Computed values

With DFT-r2SCAN, we obtain for MgGa3Al2 [Cmmm] an absorption of a small sphere in water (400 to 700 nm) of 3.0 μm²/μm³ and an absorption of a small sphere in water (700 to 1350 nm) of 1.2 μm²/μm³.
Calculations on La2YZnO [P4/mmm] with DFT-r2SCAN yield an absorption of a small sphere in water (400 to 700 nm) of 23 μm²/μm³ and an absorption of a small sphere in water (700 to 1350 nm) of 5.6 μm²/μm³.
Calculations on SrLa2Au3 [P4/mmm] with DFT-r2SCAN yield an absorption of a small sphere in water (400 to 700 nm) of 36 μm²/μm³ and an absorption of a small sphere in water (700 to 1350 nm) of 7.2 μm²/μm³.
Calculations on Sc2BiP [R-3m] with DFT-r2SCAN yield an absorption of a small sphere in water (400 to 700 nm) of 11 μm²/μm³ and an absorption of a small sphere in water (700 to 1350 nm) of 6.8 μm²/μm³.
Calculations on Y2AuGe [Amm2] with DFT-r2SCAN yield an absorption of a small sphere in water (400 to 700 nm) of 19 μm²/μm³ and an absorption of a small sphere in water (700 to 1350 nm) of 6.0 μm²/μm³.
With DFT-r2SCAN, we obtain for BaCuGe [Pnma] an absorption of a small sphere in water (400 to 700 nm) of 21 μm²/μm³ and an absorption of a small sphere in water (700 to 1350 nm) of 5.7 μm²/μm³.
Calculations on Ba2Ga2Al [C2/m] with DFT-r2SCAN yield an absorption of a small sphere in water (400 to 700 nm) of 14 μm²/μm³ and an absorption of a small sphere in water (700 to 1350 nm) of 4.9 μm²/μm³.
Calculations on YZrRh [P-62m] with DFT-r2SCAN yield an absorption of a small sphere in water (400 to 700 nm) of 14 μm²/μm³ and an absorption of a small sphere in water (700 to 1350 nm) of 6.3 μm²/μm³.
Calculations on Sr2Rh3Sn4 [Fmmm] with DFT-r2SCAN yield an absorption of a small sphere in water (400 to 700 nm) of 18 μm²/μm³ and an absorption of a small sphere in water (700 to 1350 nm) of 5.7 μm²/μm³.
Calculations on TaV2Pt [P42/mmc] with DFT-r2SCAN yield an absorption of a small sphere in water (400 to 700 nm) of 11 μm²/μm³ and an absorption of a small sphere in water (700 to 1350 nm) of 3.0 μm²/μm³.
With DFT-r2SCAN, we obtain for Sr2AgIn2 [C2/m] an absorption of a small sphere in water (400 to 700 nm) of 27 μm²/μm³ and an absorption of a small sphere in water (700 to 1350 nm) of 7.0 μm²/μm³.
Calculations on Mg3Cu8Ge [R3m] with DFT-r2SCAN yield an absorption of a small sphere in water (400 to 700 nm) of 17 μm²/μm³ and an absorption of a small sphere in water (700 to 1350 nm) of 3.8 μm²/μm³.